Calculated properties

gaseous Ru(CO)2(tBu-dad), name: dicarbonyl(1,4-di-tert-butyl-1,4-diazabutadiene)ruthenium
functional: G0W0@ωB97X-D3(BJ)//ωB97X-D3(BJ)
remark: not checked against measurements; a ground state's spin is unsure
EB of occupied level 37 (numbered from the HOMO, degenerate levels grouped): 28.2 eV
EB of occupied level 38 (numbered from the HOMO, degenerate levels grouped): 34.0 eV